Simulation summary

We ran HSE on AlBP2 (space group P3m1) (at 10 GPa) and found that its calculated minimum direct band gap is 2.370 eV. We ran PBE0 on Al$_{3}$GaP$_{3}$As (space group Pm, #6) and found that its calculated minimum direct band gap is 2.838 eV. As measured, unstrained HfO2 (phase not stated) has a smallest direct gap of 5.9 eV. When HfO2 (space group Pca21) (-1% biaxial strain in the (001) plane) is calculated with HSE, the calculated minimum direct band gap is 6.218 eV. We ran DD-r²SCANH on TlScLi$_{2}$S$_{2}$Se$_{2}$ (space group P1, #1) (uniaxial strain ∥ [010]: -1.5%) and found that its calculated minimum direct band gap is 3.324 eV. When Ba3CaTa2O9 (space group P-3m1) is calculated with GW (G0W0 from r²SCAN), the calculated minimum direct band gap is 5.279 eV. We ran HSE on TlBiSe2 (space group R3m) and found that its calculated minimum direct band gap is 0.832 eV. When As$_{4}$Se$_{3}$Te$_{3}$ (space group Cm, #8) is calculated with M08-SO, the calculated minimum direct band gap is 2.372 eV. When CdLiKSe$_{2}$ (space group I$\bar{4}$m2, #119) (constrained to the KLiMgSe$_{2}$ lattice) is calculated with evGW0@r²SCAN, the calculated minimum direct band gap is 2.882 eV. Experiment gives unstrained SnS (orthorhombic, Pnma) a smallest direct gap of 1.3 eV (approximate). When herzenbergite (SnS) (+1% (100) biaxial strain) is calculated with evGW0@r²SCAN (remark: doubtful: the result may owe much to the strain of another method's geometry), the calculated minimum direct band gap is 1.796 eV. We ran GGA-PBEsol on ZnMgSSe (space group R3m, #160) ((10$\bar{1}$0) biaxial strain, ε$_{∥}$ = -2.4%, ε$_{⊥}$ = 0) and found that its calculated minimum direct band gap is 1.996 eV. When Ga$_{2}$PSb (space group R3m, #160) (-1.2% (0001) biaxial strain) is calculated with HSE, the calculated minimum direct band gap is 0.319 eV, the elastic strain energy is 3.382 meV atom⁻¹ and the mean in-plane stress (negative in compression) is -1.879 GPa. When AuCaF$_{5}$ (space group P$\bar{1}$, #2) is calculated with DD-RSH-CAM, the calculated minimum direct band gap is 8.946 eV. We ran HSE on SnZnKRb (space group P2$_{1}$/m, #11) (+2.4% (001) biaxial strain) (remark: doubtful: the k-points may have missed a band edge, or a crossing of bands) and found that its calculated minimum direct band gap is 0.986 eV. When HfBa$_{2}$Se$_{4}$ (space group I4/mmm, #139) (+0.5% (001) biaxial strain) is calculated with HSE, the calculated minimum direct band gap is 1.393 eV, the elastic strain energy is 0.536 meV atom⁻¹ and the mean in-plane stress (negative in compression) is 0.544 GPa. We ran DFT-LDA on Nb$_{2}$CaO$_{6}$ (space group C2/m, #12) and found that its calculated minimum direct band gap is 3.653 eV. We ran TASK on MgAg2ZrSe4 (space group I-42m) and found that its calculated minimum direct band gap is 2.248 eV.